Simulation summary

GaBaGe (space group P6̄m2, no. 187) was studied in r2SCAN, where its formation enthalpy equals -0.64 eV/atom. Within r²SCAN+U, FeThI5Br (space group Cc) is found to have a formation enthalpy of -1.12 eV/atom. Within r2SCAN, Li2RhB (space group P63/mmc) is found to have a formation enthalpy of -0.22 eV/atom. Within r2SCAN, Ta6Fe2Ni (space group I4/mcm) is found to have a formation enthalpy of -0.08 eV/atom.